We ran DFT-PBEsol on the (100) surface of PdAu2Al6 in Immm (6.3 Å film) and found that its work function is 4.66 eV.
We ran DFT-PBEsol on the PdAu4Ag4(110) surface in #139 (12.2 Å slab) and found that its work function is 4.77 eV.
We ran DFT (r2SCAN) on a (10-10) surface slab of TaAu5 (t_film ≈ 13 Å, surface ∥ parent {11-20}_hex, Cu replacing the outermost Au) and found that its work function is 4.84 eV.
When the In2CuAu3Sn3(11-20) surface in #156 (4.6 Å slab) is calculated with DFT (r2SCAN), the work function is 4.38 eV.
We ran hybrid DFT (HSE06) on the (100) surface of CaZrP in P4/nmm (18.5 Å film) and found that its work function is 3.46 eV.
When the Pt7Ag5(100) surface in #10 (11.9 Å slab) is calculated with hybrid DFT (HSE06), the work function is 5.16 eV.
When the CaPtAl(100) surface in #62 (10.6 Å slab) is calculated with DFT (r2SCAN), the work function is 4.07 eV.
When the Sc3CoCu2(110) surface in #123 (8.9 Å slab) is calculated with r²SCAN+rVV10, the work function is 3.72 eV.
When the Cr(Li)[0] defect in a sheet of LiCrBr4 (36 atoms/cell) is calculated with DFT-PBEsol, the work function is 5.04 eV.
When a (0001) surface slab of Mg4IrCu2 (with a thickness of about 14 Å, orientation given in the ordered crystal's own axes) is calculated with hybrid DFT (HSE06), the work function is 3.41 eV.
When the Ca4AgCuN2(010) surface in #38 (7.0 Å slab) is calculated with DFT (r2SCAN) (remark: doubtful), the work function is 3.22 eV.
We ran DFT-PBEsol on the Co2Ni(100) surface in #139 (4.9 Å slab) and found that its work function is 4.61 eV.
We ran hybrid DFT (HSE06) on the Pt8Pd(110) surface in #139 (17.6 Å slab) and found that its work function is 5.75 eV.
We ran hybrid DFT (HSE06) on a (001) surface slab of In2Se (diindium selenide) (approx. thickness 9 Å, Li instead of the outermost In) and found that its work function is 2.52 eV.
We ran DFT (r2SCAN) on the TaMo2Si6(100) surface in #12 (5.9 Å slab) and found that its work function is 4.99 eV.
When the VNiSi(010) surface in #62 (3.5 Å slab) is calculated with PBEsol+SOC, the work function is 4.64 eV.
When a (110) surface slab of MgMnAu2 (approx. thickness 9 Å, Zn instead of the outermost Mg) is calculated with DFT (r2SCAN), the work function is 4.53 eV.
When the Y5CuGa4(110) surface in #123 (9.8 Å slab) is calculated with DFT (r2SCAN), the work function is 3.43 eV.
We ran optPBE-vdW on the (110) surface of NiAu4Cu5 in P4/mmm (6.2 Å film) and found that its work function is 5.14 eV.
When the ZrMoO4(100) surface in #65 (10.0 Å slab) is calculated with DFT-PBEsol, the work function is 4.70 eV.
We ran DFT (r2SCAN) on a (10-11) film of Al (about 11 Å thick, with Cu for the outermost Al) and found that its work function is 4.34 eV.
When the Mg4ZnIn5(110) surface in #123 (8.9 Å slab) is calculated with hybrid DFT (HSE06), the work function is 4.01 eV.
When the (100) surface of ZrTiCu in P4/nmm (4.6 Å film) is calculated with r²SCAN+rVV10, the work function is 3.65 eV.
We ran DFT (r2SCAN) on the TaIr2(001) surface in #141 (12.0 Å slab) and found that its work function is 5.08 eV.
When the HfZr4C4N(110) surface in #139 (4.6 Å slab) is calculated with HSEsol, the work function is 2.73 eV.
We ran DFT (r2SCAN) on the TaMn2Co3(010) surface in #65 (12.3 Å slab) and found that its work function is 4.76 eV.
When the Ta5Ru6Cu(001) surface in #71 (19.7 Å slab) is calculated with vdW-DF2, the work function is 5.03 eV.
We ran DFT-PBEsol on the (100) surface of Pd6ZnSi in I4/mmm (10.1 Å film) and found that its work function is 4.99 eV.
We ran DFT-PBEsol on the NiBiSe(001) surface in #198 (9.2 Å slab) and found that its work function is 4.28 eV.
When the CaNiAl(010) surface in #57 (15.0 Å slab) is calculated with hybrid DFT (HSE06), the work function is 2.91 eV.
We ran DFT (r2SCAN) on a (100) film of BaAuNiSn2 (about 9 Å thick (on the ordered crystal's own axes), with In for the outermost Sn) and found that its work function is 3.43 eV.
We ran MS1 on the Mn2PtPd(110) surface in #47 (8.9 Å slab) (remark: not the ground state) and found that its work function is 4.52 eV.